First-principles data

| Compound | Symmetry | System | Functional | Nearest-neighbor Pd-Te distance (charge state +2) [Å] | Displacement of Pd from the lattice site in charge state +2 [Å] | Nearest-neighbor Pd-Te distance (charge state +1) [Å] | Displacement of Pd from the lattice site in charge state +1 [Å] |
|---|---|---|---|---|---|---|---|
| 2H-MoTe2 | P63/mmc | Pd on Mo's site | r²SCAN+rVV10 | 2.68 | 0.27 | 2.68 | 0.25 |